Calculated properties

r²SCAN predicts that interstitial F at the coincidence interface of Si-terminated CoSi2(111) with β-Si3N4(0001) (one solute atom per 0.49 nm², matched at 4:1 surface cells, rotated by 0°, Si3N4 strained by -1.2% and -1.2%) (remark: not checked against measurements; an idealized interface, with no sites tried inside the Si3N4; may not be fully relaxed; the fracture surfaces are metastable; includes a transfer of charge that parted faces wouldn't have) has a free-surface segregation energy from an interstitial site in bulk CoSi2 (negative if bound) (solute on the Si3N4 fracture surface) of -4.92 eV.